Calculated properties

crystal & space group & method & remark & electronic thermal conductivity from the Wiedemann–Franz law at 300 K [W/(m·K)] & bulk/shear modulus ratio & longitudinal sound velocity v$_L$ [km/s] & transverse sound velocity [km/s] & Debye velocity [km/s] & Debye temperature (Θ$_D$) [K] & theoretical minimum κ$_L$ [W/(m·K)] \\
\hline
TaMo$_2$ & P4/mmm, #123 & r²SCAN & metallic, and in good metals electrons carry most of the heat & 150 & 2.37 & 5.59 & 2.90 & 3.25 & 381 & 0.99 \\
PdPtSi2 & P21/m & r²SCAN & metallic, and in good metals electrons carry most of the heat & 40 & 2.30 & 5.27 & 2.76 & 3.09 & 374 & 0.99 \\
NdRhSi3 & I4mm & r²SCAN & metallic, and in good metals electrons carry most of the heat & 25 & 1.98 & 5.80 & 3.19 & 3.55 & 407 & 1.0 \\
YPd$_2$Al$_3$ & P6/mmm, #191 & r²SCAN & metallic, and in good metals electrons carry most of the heat & 50 & 1.71 & 6.02 & 3.45 & 3.83 & 439 & 1.1 \\
SrAg2GaSn & Imm2 & r²SCAN & metallic, and in good metals electrons carry most of the heat & 20 & 2.63 & 3.56 & 1.79 & 2.00 & 208 & 0.48 \\
SrTi$_2$Pt$_2$ & I4/mmm, #139 & r²SCAN & metallic, and in good metals electrons carry most of the heat & 31 & 2.51 & 4.29 & 2.19 & 2.45 & 265 & 0.64 \\
YRh$_2$B$_2$C & I4/mmm, #139 & r²SCAN & metallic, and in good metals electrons carry most of the heat & 40 & 3.82 & 6.23 & 2.75 & 3.10 & 400 & 1.2 \\
YZr$_2$N$_3$ & P$\bar{3}$m1, #164 & r²SCAN & metallic, and in good metals electrons carry most of the heat & 38 & 1.47 & 8.06 & 4.82 & 5.33 & 679 & 1.8 \\